Calculated properties

crystal, space group, functional, energy of formation [eV per atom], lab value
Ga1 Lu1 Mn6 Sn5, P-6m2, r²SCAN, -0.2, -
Al3 Be4 Li1 N6, P-3m1, r²SCAN, -1.2, -
Co1 O6 Pt2, P-31m, r²SCAN, -0.7, -
B2 C2 Mg1, Imm2, r²SCAN, -0.2, -
RhIrO4, P21/c, r²SCAN, -1.0, -
Cu2 Ge1 Na1 Te4, I-42m, r²SCAN, -0.2, -
BeI2, I-42d, r2SCAN+rVV10, -0.6, BeI2 (phase not stated): formation enthalpy -45.1 kcal/mol (298.15 K)
Rb2GeTeO6, R3, r²SCAN, -1.6, -
Au1 Ba3, P63/mcm, r²SCAN, -0.4, -
Ba1 Co1 La1 O6 Pt1, R-3, r2SCAN+U, -2.1, -
C1 Cl1 Ta1, Pmmn, r2SCAN+rVV10, -0.8, -
C3 N2 Si4 Zn1, Cmc21, r²SCAN, -0.5, -
F2 O2 Xe1, Fmm2, r2SCAN+D4, 0.1, -
Cl4 K2 Mn1, Fd-3m, r2SCAN+U+rVV10, -1.9, -
H1 Ni9, I4/mmm, r²SCAN, 0.0, -
Al1 Zr2, P-62m, r²SCAN, -0.3, -
F6 Rb1 Sr1 Y1, P-6, HSE, -3.9, -
BaCuFeS3, C2/m, r²SCAN, -1.2, -
O4 P1 Rb3, I-42m, r²SCAN, -2.3, -
As2 Ge1 Zn1, Pm, rev-vdW-DF2, -0.1, As2 Ge1 Zn1 (I-42d): formation enthalpy -73.2 kJ/mol
Ba5Lu2Hf5O18, Pm, HSE, -3.5, -
AlTaN2, P63/mmc, r²SCAN, -1.4, -
Pa3Ge7Si2, P4/mmm, r²SCAN, -0.4, -
FrTlGeBr6, F-43m, HSEsol, -1.0, -